Computed values

InGa3AlN5 (Imm2), neutral In vacancy, 50-atom cell, from the pure elements / SevenNet-l3i5+D3(BJ) (machine-learned potential) / formation energy 5.5 eV
InSb3S2Te4 (P1), neutral Te vacancy (next to 1 S, 3 Sb and 2 Te), 30-atom cell, from the pure elements / HSE06+D3(BJ) (remark: doubtful: it includes the strain energy of another functional's geometry) / formation energy 1.7 eV
Sr2SnO4 (P42/ncm) / DFT (LDA) (remark: doubtful: it includes the strain energy of another functional's geometry) / formation energy -2.8 eV/atom
Co$_5$FePt$_4$ (#38) / DFT-PBEsol / net magnetic moment 1.3 μB/atom